crystal  symmetry  method  result  experimental value
CdRhF6  R-3  HSE06  high-frequency dielectric constant 2.73; index of refraction (n) 1.65; refractive index anisotropy (Δn) 0.035; electronic zero-frequency reflectivity R(0) 0.060; electronic polarizability volume 9.55 Å³ per formula unit  -
Ca4Nb2O9  P21/c  r2SCAN  high-frequency dielectric constant 4.22; ionic contribution to the dielectric constant 31.6; index of refraction (n) 2.05; refractive index anisotropy (Δn) 0.054; electronic zero-frequency reflectivity R(0) 0.119; electronic polarizability volume 23.7 Å³ per formula unit  -
SrY2O4 (strontium yttrate)  Cmcm  HSE06  high-frequency dielectric constant 3.64; index of refraction (n) 1.91; refractive index anisotropy (Δn) 0.065; electronic zero-frequency reflectivity R(0) 0.097; electronic polarizability volume 11.6 Å³ per formula unit  -
BaCaMnSe3  Cmcm  HSE06  high-frequency dielectric constant 5.28; index of refraction (n) 2.30; refractive index anisotropy (Δn) 0.068; electronic zero-frequency reflectivity R(0) 0.155; electronic polarizability volume 23.1 Å³ per formula unit  -
lammerite (Cu3(AsO4)2)  P21/c  r²SCAN and HSE06  high-frequency dielectric constant 3.72; ionic contribution to the dielectric constant 6.14; index of refraction (n) 1.93; refractive index anisotropy (Δn) 0.083; electronic zero-frequency reflectivity R(0) 0.100; electronic polarizability volume 16.8 Å³ per formula unit  refractive index 1.9 (lammerite, at 589 nm)
Ba2Mg3H10  C2/m  HSE06  high-frequency dielectric constant 4.06; index of refraction (n) 2.02; refractive index anisotropy (Δn) 0.025; electronic zero-frequency reflectivity R(0) 0.113; electronic polarizability volume 22.9 Å³ per formula unit  -
WO3 (tungstic oxide)  Cmcm  HSE06  high-frequency dielectric constant 4.69; index of refraction (n) 2.17; refractive index anisotropy (Δn) 0.269; electronic zero-frequency reflectivity R(0) 0.136; electronic polarizability volume 7.36 Å³ per formula unit  WO3 (P21/c): electronic permittivity 5 (300 K), refractive index 2.5 (single crystal, 298 K, mean of principal indices, modified Chaulnes method), size of the birefringence 0.42 (single crystal, 298 K, maximum birefringence, modified Chaulnes method)
CuZnP4O12  C2/c  r²SCAN and HSE06  high-frequency dielectric constant 2.69; ionic contribution to the dielectric constant 4.42; index of refraction (n) 1.64; refractive index anisotropy (Δn) 0.040; electronic zero-frequency reflectivity R(0) 0.059; electronic polarizability volume 18.1 Å³ per formula unit  -
Be3Mn4Si3O12Se  P-43n  HSE06  high-frequency dielectric constant 3.05; index of refraction (n) 1.75; refractive index anisotropy (Δn) 0.000; electronic zero-frequency reflectivity R(0) 0.074; electronic polarizability volume 28.2 Å³ per formula unit  -
HgZnS2  Pmn21  r2SCAN  high-frequency dielectric constant 7.09; ionic contribution to the dielectric constant 6.84; index of refraction (n) 2.66; refractive index anisotropy (Δn) 0.078; electronic zero-frequency reflectivity R(0) 0.206; electronic polarizability volume 14.4 Å³ per formula unit  -
PtF4 (platinum(IV) fluoride)  Fdd2  r2SCAN  high-frequency dielectric constant 3.62; ionic contribution to the dielectric constant 0.83; index of refraction (n) 1.90; refractive index anisotropy (Δn) 0.262; electronic zero-frequency reflectivity R(0) 0.097; electronic polarizability volume 7.08 Å³ per formula unit  -
Ba5CaTe6  C2/m  r²SCAN and r²SCAN+rVV10  high-frequency dielectric constant 5.49; ionic contribution to the dielectric constant 6.28; index of refraction (n) 2.34; refractive index anisotropy (Δn) 0.002; electronic zero-frequency reflectivity R(0) 0.161; electronic polarizability volume 70.9 Å³ per formula unit  -